Computed values

We ran LDA on a sheet of Bi2S3 (+3% uniaxial strain along a shortest lattice vector) and found that its VBM depth below vacuum is 6.44 eV.